- α-cristobalite SiO$_2$(101) surface with 4.9 single silanol groups per nm², N atom (bonded to 2 C and Ga; accepting an H bond from O; one of 2 alike) of intact adsorbed Ga(NMe2)3, at a coverage of 0.61/nm²: HSE06 ΔSCF on r²SCAN+rVV10 geometries (remark: its lab check passed, but had no case like this; at best metastable, as a reacted form is lower) nitrogen 1s ionisation energy referred to the adsorbate-free surface's vacuum level after calibration against a single measured line 404.10 eV
- β-Si$_3$N$_4$(0001) surface with 6.0 NH$_2$ and 6.0 NH groups per nm², surface N atom (bonded to 2 H and Si, and to Hf of the adsorbate; donating an H bond to N; 0.2 Å above the adsorbate-free surface's top heavy atom) beside the adsorbed product of the step N-Hf(NMe2)3* + N2H4 → N-Hf(NMe2)2(NHNH2)* + HNMe2 (earlier: Hf(NMe2)4 binds at N-H and loses NMe2 as HNMe2), at a coverage of 0.67/nm²: r²SCAN ΔSCF on r²SCAN+rVV10 geometries (remark: its lab check passed, but had no case like this; the product may have lower forms) nitrogen 1s ionisation energy referred to the adsorbate-free surface's vacuum level after calibration against a single measured line 402.23 eV, N 1s chemical shift referenced to the substrate's own N 1s line 1.81 eV, initial-state N 1s chemical shift referenced to the substrate signal 1.18 eV, final-state (screening) contribution to the N 1s binding energy shift from the substrate line 0.63 eV